Calculated properties

Q: What does r2SCAN give for the Ta-Nb-W compound Ta3Nb4W (P4/mmm)?
A: The ⟨ε2^inter⟩ (800–2500 nm) is 11.